Calculated properties

anatase (TiO2), Al_Ti center, charge +1, spin 1, about Cs symmetry, nucleus: Ti with 6 O at 1.85 to 2.10 Å, 2.1 Å from the atom with the most spin
functional: HSE06
remark: a lower, rearranged state exists
principal ⁴⁷Ti hyperfine value (smallest in size): 1.47 MHz
principal ⁴⁷Ti hyperfine value (middle in size): 1.74 MHz
principal ⁴⁷Ti hyperfine value (largest in size): 1.82 MHz
core-polarization part of the isotropic ⁴⁷Ti hyperfine coupling: -0.59 MHz

tetragonal SrTiO3 (I4/mcm, No. 140), Cu_Ti center, charge -2, spin 1/2, about C1 symmetry, nucleus: Ti with 6 O at 1.86 to 2.06 Å, 3.84 Å from the atom with the most spin, mean of 2 alike
functional: HSE06
remark: hardly checked against measurements for such a metal; some of the distortion may be the host's own
principal ⁴⁷Ti hyperfine value (smallest in size): -5.03 MHz
principal ⁴⁷Ti hyperfine value (middle in size): -5.08 MHz
principal ⁴⁷Ti hyperfine value (largest in size): -7.47 MHz
core-polarization part of the isotropic ⁴⁷Ti hyperfine coupling: 0.70 MHz